[N12-SX] monoclinic HfZrTi2Ni4Ge4 (Pm) (remark: doubtful: the k-points may have missed a band edge, or a crossing of bands): calculated band gap = 0.8 eV